Calculations on Pt₇Zn₁₂ (No. 55) with RPBE//rev-vdW-DF2 (remark: not checked against measurements) yield a ΔHf(298 K), harmonic approximation of -0.479 eV atom⁻¹. Calculations on Rh₂Al₉ (No. 14) with optB88-vdW//rev-vdW-DF2 yield a ΔHf(298 K), harmonic approximation of -0.521 eV atom⁻¹. Calculations on WOCl₄ (No. 79) with rev-vdW-DF2 (remark: not checked against measurements; has imaginary modes) yield a ΔHf(298 K), harmonic, vs. W(s), O₂(g, 1 bar) and Cl₂(g, 1 bar) of -1.344 eV atom⁻¹. With optB88-vdW//rev-vdW-DF2, we obtain for Hf₃Al₂ (No. 136) a ΔHf(298 K), harmonic approximation of -0.321 eV atom⁻¹. With r²SCAN+rVV10//rev-vdW-DF2, we obtain for Ir₃Si₄ (No. 62) a ΔHf(298 K), harmonic approximation of -0.696 eV atom⁻¹. With optB88-vdW//rev-vdW-DF2, we obtain for Nb₅P₃ (No. 62) (remark: not checked against measurements) a harmonic formation enthalpy at 298 K relative to solid Nb and black P of -0.863 eV atom⁻¹. Calculations on γ-ZrH with rev-vdW-DF2 (remark: not checked against measurements) yield a ΔfH at T = 298 K, harmonic, referenced to Zr(s) + H₂(g) at p(H₂) = 1 bar of -0.420 eV atom⁻¹. With r²SCAN+rVV10//rev-vdW-DF2, we obtain for Hf₄Al₃ (No. 191) a ΔHf(298 K), harmonic approximation of -0.449 eV atom⁻¹. Calculations on AlB2-type TiB₂ with optB88-vdW//rev-vdW-DF2 (remark: not checked against measurements) yield a ΔHf(298 K), harmonic approximation of -1.058 eV atom⁻¹. With optB88-vdW//rev-vdW-DF2, we obtain for high-pressure orthorhombic WO₂ (remark: not checked against measurements) a ΔfH at T = 298 K, harmonic, referenced to W(s) + O₂(g) at p(O₂) = 1 bar of -2.163 eV atom⁻¹. Calculations on MoP₂ (No. 36) with r²SCAN+rVV10//rev-vdW-DF2 (remark: not checked against measurements) yield a harmonic formation enthalpy at 298 K relative to solid Mo and black P of -0.578 eV atom⁻¹. With rev-vdW-DF2, we obtain for B1 ZrC (remark: not checked against measurements) a ΔHf(298 K), harmonic approximation of -0.986 eV atom⁻¹. With optB88-vdW//rev-vdW-DF2, we obtain for rutile VO₂ (remark: not checked against measurements; has imaginary modes; open d shells are described poorly without a U) a ΔfH at T = 298 K, harmonic, referenced to V(s) + O₂(g) at p(O₂) = 1 bar of -2.606 eV atom⁻¹. With rev-vdW-DF2, we obtain for PdBr₂ (No. 15) (remark: not checked against measurements; counts from a falsely ferromagnetic state of an element; has imaginary modes) a ΔfH at T = 298 K, harmonic, referenced to Pd(s) + Br₂(g) at p(Br₂) = 1 bar of -0.484 eV atom⁻¹. With RPBE//rev-vdW-DF2, we obtain for Mo5Al22 (Fdd2) a ΔHf(298 K), harmonic approximation of -0.244 eV atom⁻¹. With optB88-vdW//rev-vdW-DF2, we obtain for CdCl2-type CoCl₂ (remark: not checked against measurements; open d shells are described poorly without a U) a ΔfH at T = 298 K, harmonic, referenced to Co(s) + Cl₂(g) at p(Cl₂) = 1 bar of -0.796 eV atom⁻¹. With r²SCAN+rVV10//rev-vdW-DF2, we obtain for δ-Ni₂Si a ΔHf(298 K), harmonic approximation of -0.538 eV atom⁻¹. With RPBE//rev-vdW-DF2, we obtain for MoOCl₃ (No. 14) (remark: not checked against measurements; has imaginary modes; open d shells are described poorly without a U) a ΔHf(298 K), harmonic, vs. Mo(s), O₂(g, 1 bar) and Cl₂(g, 1 bar) of -1.093 eV atom⁻¹. With optB88-vdW//rev-vdW-DF2, we obtain for Hf2P (Pnnm) (remark: not checked against measurements) a harmonic formation enthalpy at 298 K relative to solid Hf and black P of -0.992 eV atom⁻¹. With optB88-vdW//rev-vdW-DF2, we obtain for delta-Ni₂Al₃ a ΔHf(298 K), harmonic approximation of -0.644 eV atom⁻¹. Calculations on V8N (P42/mnm) with r²SCAN+rVV10//rev-vdW-DF2 (remark: not checked against measurements) yield a ΔfH at T = 298 K, harmonic, referenced to V(s) + N₂(g) at p(N₂) = 1 bar of -0.399 eV atom⁻¹. With r²SCAN+rVV10//rev-vdW-DF2, we obtain for TiB (Pnma) (remark: not checked against measurements) a ΔHf(298 K), harmonic approximation of -0.925 eV atom⁻¹. Calculations on MoP₄ (No. 15) with r²SCAN+rVV10//rev-vdW-DF2 (remark: not checked against measurements) yield a harmonic formation enthalpy at 298 K relative to solid Mo and black P of -0.406 eV atom⁻¹. With RPBE//rev-vdW-DF2, we obtain for HfBr₃ (No. 193) (remark: not checked against measurements; has imaginary modes; open d shells are described poorly without a U) a ΔfH at T = 298 K, harmonic, referenced to Hf(s) + Br₂(g) at p(Br₂) = 1 bar of -1.267 eV atom⁻¹.